Simulation summary

r2SCAN+rVV10 predicts that a surface Co atom (bonded to 9 Co, and to Sn of the adsorbate; level with the adsorbate-free surface's top heavy atom; one of 2 alike) beside reacted SnCl4 (split into Sn (on Co) and 4 × Cl (on Co)) on bare Co(0001) (coverage 1.19 per nm²) (remark: other products may be lower) has a lower end of the Co–Co bond-length range of 2.36 Å, a length of the longest cobalt–cobalt bond of 2.53 Å and a substrate–adsorbate bond distance d(Co–Sn) of 2.58 Å.